formula	space group	functional	result
tetragonal Mg4Pd15Sn	P4/mmm	DFT-r2SCAN	unscreened plasma energy of free electrons 4.09 eV; least unscreened plasma energy over polarisations 3.62 eV; plasmonic quality −ε1/ε2 at 633 nm 0.26; sunlight absorbed by an opaque piece 33 %; daylight through a 10 nm film 23 %; width of hyperbolic range 0.00 eV
orthorhombic RbTl2Sn2I7	Imm2	r2SCAN+rVV10	mean Bader charge (Rb) 0.87 e; mean Bader charge (Tl) 0.60 e; mean Bader charge (Sn) 0.93 e; mean Bader charge (I) -0.56 e